DFT results

With PBEsol+DMFT, we obtain for the (0 1 0) surface of CoCu3 [C2/m] (4.9-Å-thick slab) a maximum dynamically screened moment of a d shell in the paramagnetic state of 1.654 μ_B, a highest instantaneous on-site magnetic moment of the d electrons of 1.848 μ_B and a quasiparticle mass enhancement 1/Z of 6.209.
With PBEsol+DMFT, we obtain for a germanium substitutional on gallium (Ge(Ga)) in VFeCoGa [F-43m] (with 25% germanium) a maximum dynamically screened moment of a d shell in the paramagnetic state of 0.661 μ_B and a highest instantaneous on-site magnetic moment of the d electrons of 1.814 μ_B.
Calculations on Pd3CuZn [Cmcm] with PBEsol+DMFT yield a maximum dynamically screened moment of a d shell in the paramagnetic state of 0.016 μ_B, a highest instantaneous on-site magnetic moment of the d electrons of 0.545 μ_B and a quasiparticle mass enhancement 1/Z of 1.012.
Calculations on the (11-20) surface of In2CoNiSb2 [R3m] (4.3-Å-thick slab) with PBEsol+DMFT yield a maximum dynamically screened moment of a d shell in the paramagnetic state of 0.448 μ_B, a highest instantaneous on-site magnetic moment of the d electrons of 1.440 μ_B and a quasiparticle mass enhancement 1/Z of 1.453.
Calculations on VFeNiZn3 [I4/mmm] with PBEsol+DMFT yield a maximum dynamically screened moment of a d shell in the paramagnetic state of 1.971 μ_B and a highest instantaneous on-site magnetic moment of the d electrons of 2.309 μ_B.
With PBEsol+DMFT, we obtain for a neutral titanium interstitial (Ti(i)) in Cs2NaTiF6 [Fm-3m] (supercell of 30 atoms) a maximum dynamically screened moment of a d shell in the paramagnetic state of 0.977 μ_B and a highest instantaneous on-site magnetic moment of the d electrons of 1.542 μ_B.
With PBEsol+DMFT, we obtain for a slab model of the (100) surface of ZrVSb (ca. 8 Å thick, in the ordered crystal's own setting) a maximum dynamically screened moment of a d shell in the paramagnetic state of 0.922 μ_B, a highest instantaneous on-site magnetic moment of the d electrons of 2.209 μ_B and a quasiparticle mass enhancement 1/Z of 1.485.
With PBEsol+DMFT, we obtain for ZrFe4Al8 [C2/m] a maximum dynamically screened moment of a d shell in the paramagnetic state of 0.950 μ_B and a highest instantaneous on-site magnetic moment of the d electrons of 1.894 μ_B.